DFT results

When Si(nPr)Cl3 adsorbed on amorphous SiO2 with 2.1 OSiMe3 and 2.1 OH per nm² (coverage 0.69 per nm², intact) is calculated with HSE06-D3//r2SCAN+rVV10 (remark: not checked against measurements; distant slab atoms move, so it may depend on the cell's size; one small patch, and a learned potential made the glass; the surface is metastable, as it has a lower form), the ΔE_ads (negative means binding) is -0.77 eV.
We ran r2SCAN+rVV10 on InMe3 adsorbed on Si(100)-(2×1), with one F on each dimer atom (coverage 0.85 per nm², intact) (remark: not checked against measurements; at best metastable, as a reacted form is lower in r2SCAN+rVV10) and found that its ΔE_ads (negative means binding) is -0.53 eV.
We ran vdW-DF2 on 1,2,4-triazole adsorbed on bare Ru(0001) (coverage 0.99 per nm², intact) (remark: the same calculation in r2SCAN+rVV10 missed its lab check) and found that its ΔE_ads (negative means binding) is -0.26 eV.
We ran rev-vdW-DF2//r2SCAN+rVV10 on SiMe3Cl adsorbed on hydroxylated monoclinic HfO2(001), with 7.6 bridging OH per nm² (coverage 0.95 per nm², intact) (remark: not checked against measurements; at best metastable, as a reacted form is lower in r2SCAN+rVV10) and found that its ΔE_ads (negative means binding) is -0.54 eV.
When atomic N adsorbed on Ge(100)-(2×1), with one Cl on each dimer atom (coverage 0.78 per nm²) is calculated with ωB97M-V//r2SCAN+rVV10 (remark: not checked against measurements; distant slab atoms move, so it may depend on the cell's size; a bond of the surface opens), the ΔE_ads (negative means binding) is -3.38 eV and the adsorption energy per half N2 molecule consumed, free N2 as reference is 1.63 eV.
We ran optB88-vdW//rev-vdW-DF2 on Ir(acac)3 adsorbed on Si-precovered Ir(111) (7.4 Si/nm²) (1.61 nm² cell, acac: acetylacetonate) (remark: the same calculation in rev-vdW-DF2 missed its lab check on clean surfaces) and found that its binding energy to the surface (negative if bound) is -2.31 eV and its adsorption energy relative to that on the clean surface (positive = destabilized) is -0.09 eV.
We ran r2SCAN+rVV10 on SiHMe3 adsorbed on hydroxylated α-Al2O3(0001), with 15.3 bridging OH per nm² (coverage 0.73 per nm², intact) (remark: not checked against measurements) and found that its ΔE_ads (negative means binding) is -0.43 eV.
We ran RPBE-D3//r2SCAN+rVV10 on SiMe3(NMe2) adsorbed on amorphous Si3N4 with 4.3 NH2 and 4.3 NH per nm² (coverage 0.86 per nm², intact) (remark: not checked against measurements; one small patch, and a learned potential made the glass; the surface is metastable, as it has a lower form) and found that its ΔE_ads (negative means binding) is -0.74 eV.
We ran rev-vdW-DF2 on H2 on the (110) surface of molybdenum precovered with 4.5 N(CH3)2 species per nm² (1.12 nm² cell) (remark: this method missed its lab check on clean surfaces; it may split as it lands) and found that its binding energy to the surface (negative if bound) is -0.06 eV.
We ran r2SCAN+rVV10//rev-vdW-DF2 on N2H4 adsorbed on the nitrogen-terminated (10-11) face of epsilon-phase TaN (remark: the same calculation in rev-vdW-DF2 missed its lab check) and found that its binding energy to the surface (negative if bound) is -2.23 eV and its E_f (vs. NH3(g), H2(g)) is -0.18 eV.